formula  space group  system  functional  remark  result
amorphous mixed oxide of indium, gallium and zinc in the atomic proportions 4:2:3  -  O atom (neighbours Zn at 1.96 Å (which has 3 O), Zn at 2.00 Å (4 O), In at 2.16 Å (5 O), In at 2.20 Å (4 O); 2.58 Å from the defect) at an O vacancy (charge 0; the missing O was bonded to 2 In and 1 Zn; nearest metals In at 1.8 Å, Zn at 2.0 Å, In at 2.1 Å, In at 3.5 Å and Ga at 3.5 Å), broadening of 1 eV, energy axis shifted so the ZnO peak matches experiment  r²SCAN with a full core hole  such values missed their lab check; a learned potential made the glass  oxygen K-edge XAS onset (0.25 Mb cross-section threshold) 531.68 eV; spectral centroid E_c of the oxygen K-edge absorption in the range 528 to 548 eV 538.49 eV; photon energy of the 1st of 3 absorption maxima at the oxygen K edge 533.4 eV; O K-edge XAS peak position (peak 2 of 3) 535.9 eV; position of the 3rd of 3 oxygen K-edge X-ray absorption peaks 546.9 eV
reaction Ru(MeCp)2* → Ru(cyclo[C(CH2)CHCHCHCH])(MeCp)* + H* on Ru(0001) precovered with 7.5 NH per nm²  -  lateral cell area: 1.59 nm²  RPBE//rev-vdW-DF2  the layer has a lower arrangement that the search missed; it binds differently on the clean surface  coverage-induced shift of the transition-state energy from its clean-surface value, both relative to the gas phase 1.19 eV
Sc(Me-amd)Cp2 adsorbed on Al/Sc-terminated Al3Sc(111) precovered with 10.3 Sc per nm²  -  2.03 nm² cell, Me-amd: N,N'-dimethylacetamidinate  r²SCAN+rVV10//rev-vdW-DF2  the same calculation in rev-vdW-DF2 missed its lab check on clean surfaces; may include the slab's own magnetism; the program warned about an electronic state; an adsorbate's ring lies on the surface, and has nearly left its metal; an adsorbed state may be short-lived; it may split as it lands; it binds differently on the clean surface  ΔΔE_ads vs. clean surface (positive = weaker binding) -2.87 eV
P42/nmc tetragonal ZrO2, Nd on 6.25% of cation sites, compensating O vacancies on 1.56% of O sites  -  in-plane cell vectors of the polar phase's (111) plane scaled by -2% biaxial strain, own orientation of lowest energy, one special quasi-random Zr30Nd2O63 cell  DFT-LDA  the same calculation in r2SCAN+rVV10 missed its lab check  mean static relative permittivity at constant strain 35.4; static relative permittivity perpendicular to the film plane, strain held fixed, 4-fold axis inclined about 55° to the normal 41.5; minimum principal value of the static relative permittivity tensor at fixed strain 28.1; intermediate principal static κ at fixed strain 30.3; highest principal component of the static clamped-strain permittivity 47.7
clean Cu(110)  -  ordered monolayer of the carboxylic acid C19H38O2 (R-COOH → RCOO* + ½ H2, R = octadecyl), 3.72 molecules/nm², 1 per cell  r²SCAN+rVV10 on rev-vdW-DF2 geometries  not checked against measurements; a thicker slab binds a little more weakly  average reaction energy per adsorbate (uncoated surface and gas as reference, negative = favourable) -2.84 eV
a-Ga2O3  -  O atom (bonded to 4 Ga at 1.83 to 2.03 Å), defect-free, melt-quenched sample 6  r²SCAN with semicore states  such values missed their lab check; a learned potential made the glass  ¹⁷O quadrupolar coupling constant C_Q -2.04 MHz
aluminium nitride  No. 186  Ge on Al's site at the threading screw (c-type) dislocation, pure screw, b = [0001] along its own line, minimum-energy core found, single defect in a cell 10.0 Å long along the line  r2SCAN meta-GGA  this method missed its lab check in Si  defect–dislocation binding energy at E_F = E_V + 1.18 eV, positive for attraction 0.39 eV; defect–dislocation binding energy at E_F = E_V + 3.33 eV, positive for attraction 2.51 eV
clean m-ZrO2(-111)  -  F atom (in F3S; bonded to S, and to Zr of the surface; F-S 1.81 Å, F-surface Zr 2.29 Å) of reacted SF4 (split into F3S (on O and Zr) and F (on Zr)), 0.75 nm⁻² coverage  PBEsol ΔSCF on r²SCAN+rVV10 geometries  not checked against measurements; other products may be lower  F 1s chemical shift referenced to gas-phase SF4, mean of 4 F bonded to S -3.02 eV
alpha-Al2O3  R-3c  V migration by the interstitial mechanism, path: the lowest for long-range travel along one line, charge +2  HSE06 hybrid DFT  not checked against measurements  E_mig 3.40 eV; activation volume for migration (positive when the barrier increases with pressure) 7.4 Å^3
rutile stannic oxide  -  Rh replacing Sn, most stable geometry for each charge state  r2SCAN meta-GGA  not checked against measurements  relaxation volume in charge state -1 with the Fermi level at the valence band maximum -1.7 Å^3; Ω_rel for q = -1 with E_F at the conduction-band minimum -10.3 Å^3; dΔE_f/dε for (001) in-plane biaxial strain (positive in tension), q = -1, ε_F = 0 at the VBM 27 meV/%; strain coefficient of the formation energy for uniaxial stress along [100], tension positive, charge state q = -1, E_F = VBM 5 meV/%
B occupying Si sites at the coincidence-lattice interface of tetragonal MoSi2(110) against N-terminated TiN(111)  -  areal solute density 1/0.71 nm⁻², commensurate 4:9 surface cells, θ = 0.1°, ε(TiN) = 0.9%, 0.6%  r2SCAN meta-GGA  not checked against measurements; an idealized interface, with no sites tried inside the TiN; the fracture surfaces are metastable  energy to move a solute from a substitutional site in bulk MoSi2 to the MoSi2 fracture surface (negative if bound) -0.95 eV
Ga-Zn-O in the amorphous phase (Ga:Zn at. ratio 1:1)  -  Ga atom (bonded to 4 O; 3.55 Å from the defect) at interstitial H (charge -1; as H on metal; nearest metals Zn at 1.6 Å, Zn at 1.7 Å, Ga at 3.2 Å, Ga at 3.2 Å and Ga at 3.5 Å)  LAK on r²SCAN geometries  such values missed their lab check; a learned potential made the glass; usually not the lowest form at this charge; includes a lasting rearrangement of the glass  ⁷¹Ga QCC (C_Q) -11.4 MHz
H-covered Si(110) with one adatom bound to each topmost Si  -  etch step (*Si)(*SiH)2Si(NH2) + H2O(g) → (*Si)(*SiH)Si(NH2)(OH) + *SiH2 (H2O breaking the Si-Si chain bond), 1.25 nm² slab model  transition-state theory on RPBE//r²SCAN+rVV10  r2SCAN+rVV10 missed its lab check on barriers  log10 reaction rate (s⁻¹ per free site, from gas, 1 Torr, 25 °C) -36.1; log10 reaction rate (s⁻¹ per free site, from gas, 1 Torr, 250 °C) -19.9; log10 reaction rate (s⁻¹ per free site, from gas, 1 Torr, 600 °C) -11.1
P42/mnm SnO2 with [Mn_Sn] = 1.1×10²¹ cm⁻³ (4.17% of Sn sites)  -  neutral dopants in a periodic supercell, undoped r2SCAN lattice parameters  r2SCAN meta-GGA  not checked against measurements  mean lattice strain Δa/a on cell relaxation -0.322 %; lattice strain Δc/c₀ at zero stress -0.379 %; relative change in lattice parameter perpendicular to c at zero stress -0.294 %; (Δa/a)/N_dopant -2.80 Å^3; calculated band gap change due to dopant-induced lattice strain alone 0.114 eV
(Sr, Sn)-codoped w-AlN with Sr on 25% and Sn on 25% of cation sites  -  σ = 0, single SQS configuration, Al24Sr12Sn12N48  HSE06 hybrid DFT  -  longitudinal acoustic velocity along c (open circuit) 6.83 km/s
P21/c monoclinic phase of Hf0.5Zr0.5O2 with Al dopants on 12.5% of cation sites and Mo co-dopants on 6.25%  -  σ = 0, single SQS configuration, Hf13Zr13Al4Mo2O64  HSE06 on r²SCAN+rVV10 geometries  not checked against measurements  highest occupied state relative to that of the ferroelectric Pca2_1 phase (anion alignment) 0.05 eV; E_CBM − E_CBM(polar Pca21 phase), aligned at the anions 0.17 eV